Computed values

## InNiCoSb in Pmma, +3% biaxial strain parallel to (100), zero out-of-plane strain
hybrid DFT (HSE06) results
remark: doubtful: the cells may be in different spin or electronic states, so their differences needn't come from the stated change
density of electronic states g(E) within roughly 0.2 eV on either side of the Fermi level: 0.344 states/eV per atom
DOS spin polarization near EF: 14.08 %
largest single-site spin moment (m_max): 1.816 μB

## WHf4N4 in I4/m, biaxial ε∥ = +2.4%, (100) plane
DFT-LDA results
density of electronic states g(E) within roughly 0.2 eV on either side of the Fermi level: 0.201 states/eV per atom